SnZn2F6 (P-62m) by r²SCAN => theoretical band gap Eg 3.2 eV
wolframite-type indium vanadate (P2/c), ε_biax = -1% in the (100) plane by HSE06 => theoretical band gap Eg 3.1 eV
K3AsP2 (C2/c), uniaxial [100] strain of +1.6%, laterally clamped by r²SCAN (remark: doubtful) => hole effective mass (harmonic mean over directions) 2.300 m₀
AuAg4 (I4/m) by LDA => V/N 16 A^3/atom